Within r2SCAN, Pb on the In site (PbIn) in Ba4ZnIn2 (I4/mmm) (substitution level 1/8) is found to have an electronic density of states near the Fermi level (within about 0.4 eV) of 0.861 states/eV per atom.